Calculated properties

1. dimerized silicon (100)-(2×1) whose dimers each carry one hydrogen atom and one OH group, the latter always on the same side of the row, reaction O-H* + O-Sn(NMe2)3* → (O)2Sn(NMe2)2* + HNMe2 (later ligand exchange; following O-H* + Sn(NMe2)4 → O-Sn(NMe2)3* + HNMe2; the grafted Sn is bonded to one O of the surface), simulation cell of area 1.18 nm²: HSE06-D3(BJ)//r2SCAN+rVV10 (remark: its k-points omit Γ, so the gap may be too wide; may be largely strain) calculated band gap of the thin slab after the reaction step (surface states included, any gas-phase product removed) 1.94 eV, vacuum-aligned highest occupied eigenvalue of the slab in the final state without any gas-phase product -4.64 eV, slab LUMO energy relative to vacuum after the reaction step (any gaseous product removed) -2.70 eV
2. bare monoclinic ZrO2(-111), reaction InMe3 → InMe2* + Me* (dissociative adsorption), 1.33 nm² cell: HSE06-D3(BJ)//r2SCAN+rVV10 (remark: the saddle may be that of another motion) calculated thin-slab Eg at the TS including surface states 4.13 eV
3. fluorinated bixbyite In2O3(111), with 10.1 F per nm², etch step *InF4 + HCl(g) → *InF4-Cl + H (on 1 F) (HCl splitting its H-Cl bond), 1.78 nm² cell: HSE06-D3(BJ)//r2SCAN+rVV10 (remark: one edge is a state of the slab's back; the surface has many forms, and lower ones may exist) calculated pre-reaction bandgap of the thin slab with surface states 2.50 eV, E_HOMO − E_vac of the slab before reaction -8.45 eV, vacuum-referenced lowest unoccupied eigenvalue of the slab prior to the step -5.96 eV, calculated Eg of the thin slab at the TS, surface states included 2.50 eV
4. H-covered Si0.5Ge0.5(100) surface (2×1, 1 H on each dimer atom), etch step (*Si)2Si(OH)2 + H2O(g) + H2O(g) → (*Si)Si(OH)3 + *SiH + H2O(g) (H2O breaking the Si-Si back bond, with a second H2O as the proton's relay; once the site has reacted with 1 H2O), Si site with initial bond lengths Si–O 1.64 and 1.65 Å, Si–Si 2.36 and 2.36 Å, cleavage of the 2.36 Å bond, 1.22 nm² surface cell: HSE06-D3(BJ)//r2SCAN+rVV10 (remark: its k-points omit Γ, so the gap may be too wide; one random arrangement of the alloy) calculated pre-reaction bandgap of the thin slab with surface states 2.11 eV, E_HOMO − E_vac of the slab before reaction -5.20 eV, vacuum-referenced lowest unoccupied eigenvalue of the slab prior to the step -3.09 eV, calculated Eg of the thin slab at the TS, surface states included 1.69 eV, calculated band gap Eg of the thin slab after reaction (surface states included, any gas-phase product removed) 2.20 eV, vacuum-aligned highest occupied level of the product slab, free of gaseous products -5.36 eV
5. H-capped 4H-SiC(11-20), neutral O atom on C's site, simulation cell of area 1.07 nm²: r2SCAN+rVV10 (remark: includes a rearrangement of the surface; its k-points omit Γ, so the gap may be too wide) calculated slab band gap with O in the top atomic layer 3.42 eV, calculated slab band gap including surface states, O in the second atomic layer 2.85 eV
6. hydrogen-covered AlN(0001), neutral Y atom on Al's site, θ(H) = 3/4 of atop sites, 1.00 nm² surface cell: HSE06-D3(BJ)//r2SCAN+rVV10 (remark: includes a rearrangement of the surface; its k-points omit Γ, so the gap may be too wide) calculated gap of the thin slab with its surface states (with Y in the top atomic layer (a covered site)) 5.02 eV, highest occupied level of the slab (with Y in the top atomic layer (a covered site), relative to vacuum) -7.88 eV, lowest unoccupied level of the slab (with Y in the top atomic layer (a covered site), relative to vacuum) -2.86 eV, calculated gap of the thin slab with its surface states (with Y in the top atomic layer (a threefold site)) 5.04 eV, highest occupied level of the slab (with Y in the top atomic layer (a threefold site), relative to vacuum) -7.83 eV, lowest unoccupied level of the slab (with Y in the top atomic layer (a threefold site), relative to vacuum) -2.80 eV
7. β phase of the c(4×4) reconstruction of clean AlAs(001), reaction Si2H6(g) → SiH3* + SiH3* (dissociative adsorption) at the two atoms of one dimer (bare As and bare As), site on the central dimer of its block, 1.28 nm² cell: HSE06-D3(BJ)//r2SCAN+rVV10 (remark: its k-points omit Γ, so the gap may be too wide) calculated pre-reaction bandgap of the thin slab with surface states included 1.63 eV, E_HOMO − E_vac of the slab before the reaction step -5.55 eV, lowest unoccupied eigenvalue of the slab prior to the step (E_vac = 0) -3.92 eV, calculated thin-slab Eg at the TS including surface states 1.60 eV
8. amorphous Si3N4 surface bearing 4.3 fluorine atoms and 4.3 NH groups per square nanometer, etch step (*N)3SiF + H(g) → (*N)2SiHF + *N• (H• breaking the Si-N back bond, from the Si side), Si site with starting neighbours F 1.58 Å, N 1.73 Å, N 1.77 Å, N 1.80 Å, the 1.80 Å bond being cleaved, cell area 1.16 nm²: HSE06-D3(BJ)//r2SCAN+rVV10 (remark: one patch of a glass that a learned potential made; one site of one small amorphous model; the surface is metastable, as it has a lower form) calculated pre-reaction bandgap of the thin slab with surface states 4.96 eV, E_HOMO − E_vac of the slab before reaction -6.93 eV, vacuum-referenced lowest unoccupied eigenvalue of the slab prior to the step -1.96 eV, calculated Eg of the thin slab at the TS, surface states included 2.33 eV
9. H-capped 4H-SiC(11-20), neutral Ga atom on Si's site, simulation cell of area 1.07 nm²: HSE06-D3(BJ)//r2SCAN+rVV10 (remark: its electronic state is in doubt; its k-points omit Γ, so the gap may be too wide) calculated gap of the thin slab with its surface states (with Ga in the fourth atomic layer) 0.41 eV, highest occupied level of the slab (with Ga in the fourth atomic layer, relative to vacuum) -5.78 eV, lowest unoccupied level of the slab (with Ga in the fourth atomic layer, relative to vacuum) -5.37 eV, calculated gap of the thin slab with its surface states (with Ga in the fifth atomic layer) 0.41 eV, highest occupied level of the slab (with Ga in the fifth atomic layer, relative to vacuum) -5.78 eV, lowest unoccupied level of the slab (with Ga in the fifth atomic layer, relative to vacuum) -5.37 eV
10. α-quartz SiO2(0001) with a bare, siloxane-reconstructed surface, etch step (*O)2SiF2 + HF(g) + H2O(g) → (*O)SiF3 + *OH + H2O(g) (HF breaking the Si-O back bond, with H2O as the proton's relay; once the site has reacted with 2 HF), in-plane cell area of 1.44 nm²: HSE06-D3(BJ)//r2SCAN+rVV10 (remark: one edge is a state of the slab's back) calculated pre-reaction bandgap of the thin slab with surface states 7.52 eV, E_HOMO − E_vac of the slab before reaction -9.76 eV, vacuum-referenced lowest unoccupied eigenvalue of the slab prior to the step -2.25 eV, calculated Eg of the thin slab at the TS, surface states included 7.16 eV, calculated band gap Eg of the thin slab after reaction (surface states included, any gas-phase product removed) 7.44 eV, vacuum-aligned highest occupied level of the product slab, free of gaseous products -9.56 eV
11. amorphous Si2N2O with 1.7 NH2, 3.4 OH and 3.4 NH per nm², etch step (*N)(*O)2Si(OH) + H2O(g) → (*N)(*O)Si(OH)2 + *OH (H2O breaking the Si-O back bond), at the Si that starts bonded to O at 1.62, O at 1.63, O at 1.63 and N at 1.71 Å, whose 1.63 Å bond breaks, 1.18 nm² cell: HSE06-D3(BJ)//r2SCAN+rVV10 (remark: its edge-sharing tetrahedra may be unusually reactive; one patch of a glass that a learned potential made; one site of one small amorphous model; the surface is metastable, as it has a lower form) calculated gap between the highest occupied and lowest unoccupied levels of the thin slab with adsorbed products, including surface states 4.80 eV
12. chlorinated α-Al2O3(0001) carrying 5.1 terminal Cl and 5.1 μ-OH groups per nm², reaction O-H* + Si2Cl6 → O-Si(SiCl3)Cl2* + HCl (first ligand exchange; SiCl3 = trichlorosilyl), simulation cell of area 1.37 nm²: HSE06-D3(BJ)//r2SCAN+rVV10 calculated pre-reaction bandgap of the thin slab with surface states included 6.88 eV, E_HOMO − E_vac of the slab before the reaction step -9.46 eV, lowest unoccupied eigenvalue of the slab prior to the step (E_vac = 0) -2.58 eV, calculated band gap of the thin slab after the reaction step (surface states included, any gas-phase product removed) 5.21 eV, vacuum-aligned highest occupied eigenvalue of the slab in the final state without any gas-phase product -8.47 eV, slab LUMO energy relative to vacuum after the reaction step (any gaseous product removed) -3.26 eV